DFT results

1. Bi2Ag4Na [R-3m], cell parameters taken from NaAg4Sb2: PBEsol density of electronic states g(E) within roughly 0.2 eV on either side of the Fermi level 0.288 states/eV per atom
2. HfTiNbN3 [Cmmm]: PBE (remark: doubtful: it includes the strain energy of another functional's geometry) relative energy vs. I4mm ordering 9.443 meV/atom
3. LiBGeO4 [I-4], +2.4% biaxial strain in the (001) plane: r²SCAN+D3(BJ) effective mass of electrons 0.58 mₑ
4. Al4PAs3 [P-43m]: PET-OMat-S (machine-learned potential) average volume per atom 22.8 A^3/atom